Simulation summary

optB86b-vdW run on PdZrSc₂ (No. 123), +0.5% biaxial strain in the (001) plane finished: average vF = 2.943 10⁵ m/s
DFT (LDA) run on WIrCoCu (F-43m) finished: average vF = 2.388 10⁵ m/s, spin polarization near the Fermi level = 16.59 %